Crystal & Symmetry & System & Theory & Remark & Result \\
\hline
GaAlPSb & R3m, no. 160 & -3% (10-10) biaxial strain & DFT (PBE) & - & total energy per atom referenced to zero strain 19.22 meV atom⁻¹; direction-averaged in-plane stress σ_ip (positive for tension) -4.155 GPa \\
hcp copper & - & +2.4% (11-20) biaxial strain, out-of-plane dimension fixed & WC & doubtful & total energy per atom referenced to zero strain 13.76 meV atom⁻¹ \\